Computed values

With DFT-PBE, we obtain for orthorhombic Al5Ni2CoRu [Pmm2] an average DOS within approximately ±0.2 eV of the Fermi level of 0.679 states/eV per atom, a spin polarization around the Fermi energy of -16.86 % and a max. atomic spin moment m_s of 1.231 μ_B. With DFT-PBE, we obtain for hexagonal LiY6Ca [P-6m2] an average DOS within approximately ±0.2 eV of the Fermi level of 2.048 states/eV per atom. Calculations on Ni2Ge [P63/mmc] with DFT (LDA) yield an average DOS within approximately ±0.2 eV of the Fermi level of 0.601 states/eV per atom. With DFT-PBE, we obtain for rhombohedral Al3B2As3N2 [R3m] (at 4 GPa) an average DOS within approximately ±0.2 eV of the Fermi level of 0.284 states/eV per atom.